Calculated properties

RPBE gives trigonal NaCaC9 (sodium calcium carbide) (space group #164) (compare: mixture) an electronic band gap from the Hammer–Hansen–Nørskov (RPBE) functional of 0.00 eV.
r2SCAN+U predicts that monoclinic Sr4Fe4O11 (strontium iron oxide) (space group #12) has an energy gain of the FM state over the most stable alternative spin configuration of -58 meV per magnetic atom.